Simulation summary

| Crystal | Symmetry | Case | Method | Density of electronic states g(E) within roughly 0.4 eV on either side of the Fermi level [states/eV per atom] |
|---|---|---|---|---|
| Mg6 Pd5 Sn1 | C2/m | neutral N at an interstitial site (N<sub>i</sub>), 24-atom host supercell | rev-vdW-DF2 | 0.320 |
| Ta3Ni | Pm-3n | Hf substituting for Ta, 1 in 24 | rVV10 | 0.965 |